gaseous PdOF (name: fluorooxopalladium) was studied in binary-encounter-Bethe (BEB) theory on G0W0 levels//ωB97X-D3(BJ) (remark: not checked against measurements), where its total electron impact ionisation cross-section at 100 eV equals 8.10 Å², its total electron impact ionisation cross-section at 200 eV equals 7.16 Å², its total electron impact ionisation cross-section at 500 eV equals 4.62 Å² and its total electron impact ionisation cross-section at 1000 eV equals 2.91 Å².